Calculated properties

| formula | symmetry | case | functional | remark | result |
|---|---|---|---|---|---|
| one additional H atom incorporated in an amorphous Ru37Ta37N26 matrix | - | mean over cells, without zero-point energy | r2SCAN meta-GGA | not checked against measurements; for H in metallic glasses such barriers are mostly above the measured ones; a learned potential made the glass | E_a,perm (per atom, vs. H2 gas) 0.47 eV; activation energy for diffusion 0.79 eV |
| α-cristobalite SiO2(101) with 4.9 NH2 per nm² | - | etch step (*O)3Si(NH2) + HF(g) + H2O(g) → (*O)2SiF(NH2) + *OH + H2O(g) (HF breaking the Si-O back bond, with H2O as the proton's relay), 1.63 nm² cell | HSE06-D3(BJ)//r2SCAN+rVV10 with a ωB97M-V cluster correction | r2SCAN+rVV10 missed its lab check on barriers; a lower path may exist; the surface is metastable, as it has a lower form | activation energy from the adsorbed state 1.58 eV; E_TS (relative to separated reactants) 0.38 eV; activation energy of the reverse reaction starting from the adsorbed products 0.51 eV |
| one H2 molecule on free-standing monolayer 1H-MoSe2 with a vacancy of one Mo and three of its Se neighbours (cut from the upper face) | - | in its physisorption well on the upper side | r2SCAN+rVV10 | the defect has reconstructed, with an atom moved to another site; the molecule can also react with the sheet | height of its centre of mass above the sheet's mid-plane 3.36 Å; lateral offset d_∥ of the centre of mass relative to the defect centre 1.96 Å; molecular tilt angle relative to the sheet normal 23 °; net Bader charge on the molecule -0.01 e; shortest H(molecule)–Mo(sheet) distance 3.72 Å; shortest H(molecule)–Se(sheet) distance 3.44 Å |
| gaseous Co(NO) | - | name: nitrosylcobalt | binary-encounter-Bethe (BEB) theory on G0W0 levels//ωB97X-D3(BJ) | not checked against measurements; a ground state's spin is unsure; spin-contaminated; lacks the spin-orbit correction | electron-impact ionization rate constant (Maxwellian EEDF, T_e = 2 eV) 4.8e-16 m³/s; electron-impact ionization rate constant (Maxwellian EEDF, T_e = 3 eV) 2.7e-15 m³/s; electron-impact ionization rate constant (Maxwellian EEDF, T_e = 5 eV) 1.3e-14 m³/s; electron-impact ionization rate constant (Maxwellian EEDF, T_e = 10 eV) 5.7e-14 m³/s |
| otherwise H-covered 3C-SiC(001)-2×1 | - | reaction H(g) + Cl* → HCl(g) (abstraction by a radical) at a surface Si atom, a neighbouring Si bears H, 1.52 nm² cell | RPBE//r2SCAN+rVV10 | r2SCAN+rVV10 missed its lab check on barriers | activation energy from the adsorbed state 0.27 eV; TS energy vs. separated reactants 0.31 eV; reverse reaction barrier relative to the adsorbed product state 0.79 eV; overall reaction barrier, maximum energy rise from any state to a subsequent state, including product desorption 0.31 eV |
| cubic Y2O3 | Ia-3 | vacancy of Y, on the Y site with 6 O neighbours at a mean 2.28 Å, net spin 1 μB at charge -2 and 0 μB at charge -3 | HISS | one charge is never the lowest (negative U); the host also self-traps holes; such barriers missed their lab check, and real ones can be far lower | Marcus activation energy for hole capture by the defect in charge state -3 0.11 eV |
| gaseous TeCl(NCO) | - | name: chloro(isocyanato)tellurium | G0W0@ωB97X-D3(BJ)//ωB97X-D3(BJ) | not checked against measurements | E_B of occupied level 8 (numbered from the HOMO, degenerate levels grouped) 17.7 eV; E_B of occupied level 9 (numbered from the HOMO, degenerate levels grouped) 21.2 eV; E_B of occupied level 10 (numbered from the HOMO, degenerate levels grouped) 25.8 eV; E_B of occupied level 11 (numbered from the HOMO, degenerate levels grouped) 29.2 eV; E_B of occupied level 12 (numbered from the HOMO, degenerate levels grouped) 34.2 eV |
| monoclinic ZrO2 | P21/c | N–Y defect pair (NO–YZr), charge +4, at a 3-fold site of O, C1 symmetry, local vibrational mode: the highest of 3, mainly a stretch of O-N | r2SCAN meta-GGA | its lab check passed, but had no case like this; the structure may be metastable in r2SCAN | Δω_harm (¹⁴N → ¹⁵N at the defect N) -24.9 cm-1; ¹⁶O → ¹⁸O isotope shift of the harmonic frequency for an O atom 1.25 Å from the defect N atom -30.1 cm-1 |
| theta-Al2O3 | C2/m | N on O's site next to Si on Al's site, charge +1, spin 1/2, on the Al site with 4 O at a mean 1.77 Å and the O site with 3 Al at a mean 1.79 Å, about C1 symmetry, nucleus: O with 3 Al at 1.76 to 1.86 Å, 2.89 Å from the atom with the most spin | r2SCAN on HSE06 geometries | - | ¹⁷O NQCC 3.49 MHz; net spin within the atom's Voronoi cell 0.024 electrons |
| gaseous GaC9H21S3 in the saturated vapor over solid Ga2(C3H7S)6 (C3H7S has SMILES CC(C)[S-]) | - | molecular crystal, space group P-1, 1 formula unit per primitive cell, hypothetical packing copied from the Al analogue, an ordered model of a disordered crystal | rev-vdW-DF2 | this method missed its lab check on differences between like compounds; melting and decomposition are ignored; this method overstates metal-organics' vapor pressures, on average over tenfold; this functional's sublimation energies depend on the pseudopotentials | mole fraction at the temperature giving a vapor pressure of 1 Torr 0.82 |
| zincblende SiGe | F-43m | Y dopant on a Si site (YSi), an ordered alloy, charge 0, spin 1/2, about Cs symmetry, nucleus: Si with 4 Ge at 2.39 to 2.40 Å, 5.5 Å from the atom with the most spin, mean of 3 alike | PBEsol on HSE06 geometries | sensitive to the k-mesh | net spin within the atom's Voronoi cell 0.018 electrons |
| polar Pca2₁ Hf0.5Zr0.5O2 with cation-site fractions of 3.12% Mg and 3.12% W | - | stress-free, one quasi-random Hf15Zr15MgWO64 cell, uniform polarization reversal with the polar and spacer layers swapping roles | GGA-PBEsol | the same calculation in r2SCAN+rVV10 missed its lab check; another path to the same state is lower; real films switch at far lower fields | theoretical intrinsic coercivity from the steepest slope of the polarization-reversal path, forward 12.6 MV/cm; E_c,int from the path's maximum slope, backward direction 13.0 MV/cm |